According to r²SCAN on HSE06 geometries, interstitial In in indium phosphide InP (charge +2, spin 1/2, about Td symmetry, nucleus: P with 5 In at 2.62 to 2.69 Å, 2.62 Å from the atom with the most spin, mean of 4 alike) (remark: the isotropic part lacks core polarization) has an isotropic ³¹P hyperfine coupling constant of 163 MHz and an anisotropic part of the ³¹P hyperfine tensor, (A∥ − a_iso)/2 of 8.92 MHz.
According to r²SCAN on HSE06 geometries, P-site O in gallium phosphide GaP (charge 0, spin 1/2, about C3v symmetry, nucleus: P with 4 Ga at 2.35 to 2.36 Å, 2.36 Å from the atom with the most spin, mean of 3 alike) (remark: the isotropic part lacks core polarization) has an isotropic ³¹P hyperfine coupling constant of 85.6 MHz and an anisotropic part of the ³¹P hyperfine tensor, (A∥ − a_iso)/2 of 13.2 MHz.